Calculations on the (Y_Al–N_i) defect complex in AlN (charge 0, spin 1/2, about Cs symmetry, nucleus: N with 1 N at 1.34 Å, 2 Al at 1.79 to 1.91 Å and 1 Y at 2.29 Å, part of the defect and with the most spin, mean of 2 alike) with r2SCAN on HSE06 geometries yield a ¹⁴N quadrupole coupling constant e²qQ/h of -4.24 MHz and a Voronoi spin population of the atom of 0.388 electrons.

Calculations on a gain peak (mostly the umbrella of CH3 bonded to C; the 2nd highest in wavenumber of 3 such) in the infrared difference spectrum (after less before, reacting groups only, field normal to the surface, 20 cm-1 line width) of the step ZnEt2 → ZnEt* + Et* on clean (110) surface of molybdenum (slab model with a cell area of 1.1 nm²) with r2SCAN+rVV10 (remark: such values missed their lab check in r2SCAN+rVV10; the product may have lower forms) yield a harmonic vibrational frequency of 1421 cm⁻¹.

With r2SCAN on r2SCAN+rVV10 geometries, we obtain for a Zr atom (bonded to 3 N and 5 C, and to F of the surface) of intact adsorbed ZrCp(NMe2)3 on HfO2(-111) (monoclinic, fluorinated, F coverage 18.3 nm⁻²) (adsorbed at an areal density of 0.76/nm²) (remark: the surface is metastable, as it has a lower form; partly dissociated, with a bond stretched by over 18%; a bond of the surface opens) a Zr Bader charge (ground state) of 2.26 e, a final-state partial charge on Zr from Bader analysis, including the charge of the core hole of 2.14 e and a gain in QTAIM electron population of the adsorbate due to the core hole (exaggerates the charge transfer) of 0.11.

Calculations on a Ga atom (with a share of the trapped electrons; neighbours O at 1.89, 1.93 and 1.95 Å; nearest metal In at 2.71 Å; 1.59 Å from the defect) at an O vacancy (charge 0; the missing O was bonded to 1 In and 2 Ga; nearest metals Ga at 1.6 Å, In at 1.7 Å, Ga at 1.9 Å, Ga at 3.0 Å and Ga at 3.4 Å) in amorphous indium gallium oxide with an atomic In:Ga ratio of 1:2 with r2SCAN (remark: a learned potential made the glass) yield a defect-induced increase in the s-electron population of the atom's sphere of 0.10.

With PBEsol ΔSCF on r2SCAN+rVV10 geometries, we obtain for a surface Ru atom (bonded to 9 Ru, and to N of the adsorbate; 1.2 Å below the adsorbate-free surface's top heavy atom) beside intact adsorbed MeNH2 on Ru(0001), with a quarter layer of O in hcp hollows (2×2) (coverage 0.99 per nm²) (remark: its lab check passed, but had no case like this) a Ru 3d5/2 BE (vs. E_F, one-point calibration to experiment) of 279.76 eV and a Ru 3d5/2 binding energy shift relative to the substrate peak of -0.23 eV.

Calculations on the reaction Si2Cl6* → 2 SiCl3* on Si-terminated tetragonal MoSi2(112) precovered with 4.8 Br per nm² (1.24 nm² cell) with rev-vdW-DF2 (remark: the surface itself rearranges; the layer rearranges into a higher form than its reference, and a lower one may exist; the barrier may be too low, as DFT didn't follow the whole path; DFT didn't follow the whole path) yield a Si–Si separation in the transition state of the bond undergoing scission of 3.16 angstrom, a magnitude of the imaginary vibrational wavenumber at the saddle point, slab kept rigid of 69 cm⁻¹, a net adsorbate charge at the transition state from Bader analysis of -0.96 e and a ZPE difference between transition state and initial state of -0.05 eV.

With r2SCAN, we obtain for Si_Al at the coincidence-site-lattice interface between Al-terminated θ-CuAl2(001) and Ta-terminated WC-type TaN(0001) (one impurity atom per 1.08 nm², near-coincidence match of 3:15 surface cells, in-plane rotation 15°, misfit accommodated by straining TaN 0.1% and -3.7%) (remark: this method missed its lab check; an idealized interface, with no sites tried inside the TaN; may depend strongly on the coverage; the host has moments that may be an artifact; the conductor would break within itself first; the fracture surfaces are metastable) a change in Griffith work of interfacial separation per solute atom (Rice-Wang, negative if embrittling), solute on the TaN fracture surface of -0.61 eV and a ΔW_sep/A, solute on the TaN fracture surface of -0.09 J/m^2.

With r2SCAN, we obtain for B on Si sites at the (211) twin boundary in C11b WSi2 (Si substitutional site, 2.5 Å off the boundary plane, 1 solute/0.85 nm²) (remark: not checked against measurements) a ΔE_seg from a substitutional site in bulk WSi2 (negative = attractive) of 0.11 eV.